Ti5Cu3 [P4/mmm], substitutional Mg on the Ti site (MgTi) (site 2 of 3), 1 of 20 replaced
functional: LDA
density of states within about 0.4 eV of the Fermi level: 1.036 states/eV per atom

TiAgZn6 [P4/mmm], substitutional Zr on the Ti site (ZrTi), 1 of 4 replaced
functional: r2SCAN
density of states within about 0.4 eV of the Fermi level: 0.332 states/eV per atom

Si4C [R-3m], (11-20)-oriented surface, 7.0 Å thick
functional: MEAM (force field)
surface energy: 1.94 J/m²

Ag2Sn [I4/mmm], (100) surface, 3.6 Å film
functional: PBEsol
remark: doubtful
density of states within about 0.2 eV of the Fermi level: 0.578 states/eV per atom

Al4PAsSb2 [P3m1], (11-20)-oriented surface, 8.3 Å thick
functional: EV93
electron affinity: 3.36 eV

Hf2PSe2 [R-3m], two-dimensional structure, 2-layer
functional: LDA
density of states within about 0.2 eV of the Fermi level: 0.306 states/eV per atom

Zr8NO3 [C2/m], neutral C interstitial, 36-atom cell
functional: r2SCAN
density of states within about 0.4 eV of the Fermi level: 0.387 states/eV per atom

Sc2MnGe2 [P4/mbm]
functional: r2SCAN
remark: not the ground state
density of states within about 0.2 eV of the Fermi level: 0.547 states/eV per atom
spin polarisation near the Fermi level: -15.49 %
largest spin moment on one atom: 3.920 μB

Tl4InBr5 [I4/m]
functional: SCAN+rVV10
hole mass (harmonic mean over directions): 0.553 m_e

YScAg4 [P4/mmm], (110) surface, 10.1 Å film
functional: r2SCAN
density of states within about 0.2 eV of the Fermi level: 0.579 states/eV per atom

Pd5CuIn2 [Pbam]
functional: r2SCAN
lattice constant a: 5.551 Å
lattice constant b: 10.99 Å
lattice constant c: 4.103 Å

Ta3Al [Cmcm], (010)-oriented surface, 14.2 Å thick
functional: r2SCAN+rVV10+SOC
density of states within about 0.2 eV of the Fermi level: 0.737 states/eV per atom